Calculated properties

We ran r2SCAN + spin-orbit coupling on orthorhombic In3GeO6 (Cmc21) (remark: The undoped crystal's own electrons and holes change the coefficient by 10 μV/K or more up to 10²¹ per cm³ at 300 K, up to 10²¹ at 600 K and up to 10²¹ at 900 K, and the second set's often at heavier doping and lower temperature too. Those values, of which some even have their sign reversed, hang on the overlap, and on giving electrons and holes the same relaxation time. r2SCAN can close a real gap. HSE06 gives these bands no gap) and found that its Seebeck coefficient S of the undoped material at room temperature is 0 μV/K, its Seebeck coefficient S of the undoped material at 600 K is -1 μV/K and its Seebeck coefficient S of the undoped material at 900 K is -2 μV/K.

We ran HSE06 on the Si 2p3/2 core level of SrSi2 (P4332) and found that its Fermi-level-referenced binding energy (BE) is 99.34 eV.

When Na2GdCl5 (Pnma) is calculated with r2SCAN, the mean vibrational wavenumber of the Na sublattice is 104 cm⁻¹, the mean vibrational wavenumber of the Gd sublattice is 110 cm⁻¹ and the mean vibrational wavenumber of the Cl sublattice is 155 cm⁻¹.

When hexagonal Eu4OCl6 (P63mc) (at 300 K) is calculated with r2SCAN+rVV10, the cubic anharmonicity of the forces at classical thermal amplitudes as a percentage of the harmonic term is 21, the Γ_4ph as a percentage of Γ_total for heat-carrying phonons is 12 and the off-diagonal contribution to lattice thermal conductivity in percent is 20.

When tetragonal CuCrTeO6 (P42nm) (at 300 K) is calculated with r2SCAN, the 50% quantile of the κL-weighted phonon frequency distribution is 96 cm⁻¹ and the 90% quantile of the κL-weighted phonon frequency distribution is 197 cm⁻¹.

We ran r2SCAN+rVV10 on tetragonal SrAl2Te4 (I422) (at 600 K) and found that its lattice thermal conductivity κL in the a direction is 0.54 W/m-K, its κph ∥ b is 0.54 W/m-K and its c-axis lattice thermal conductivity is 1.4 W/m-K.

When tetragonal Mn2Ga5 (P4/mbm) is calculated with r2SCAN, the average second-order on-site IFC of Mn atoms is 125 N/m and the average second-order on-site IFC of Ga atoms is 101 N/m.

When monoclinic AgBiO2 (P21/m) (at 600 K) is calculated with r2SCAN+rVV10, the lattice thermal conductivity κL in the a direction is 2.6 W/m-K, the κph ∥ b is 2.9 W/m-K and the c-axis lattice thermal conductivity is 1.8 W/m-K.